Li in an interstitial position in A-type Y2O3 (in the growth regime where the defect forms most readily) was studied in r2SCAN with HSE06 band edges (remark: further charges may be stable), where its defect formation energy E^f for a mid-gap Fermi level equals 0.12 eV.

A F-for-O substitution in NaCa2IO6 (P21/c, no. 14) (Wyckoff 4e, x = 0.26, y = 0.73, z = 0.43, equilibrated with the competing phases the compound would decompose into) was studied in r2SCAN with HSE06 band edges, where its defect formation energy E^f for a mid-gap Fermi level equals 1.48 eV.

A Sb-site vacancy in RhSbAs (P21/c, no. 14) (in the growth regime where the defect forms most readily) was studied in r2SCAN with HSE06 band edges, where its defect formation energy E^f for a mid-gap Fermi level equals 2.77 eV.

A N-for-O substitution in Ca2Al2Hf2O9 (Pbcn, no. 60) (Wyckoff 4c, x = 0, y = 0.48, z = 0.25, in the chemical potential limit that most favors the defect) was studied in r2SCAN with HSE06 band edges, where its defect formation energy E^f for a mid-gap Fermi level equals 1.35 eV.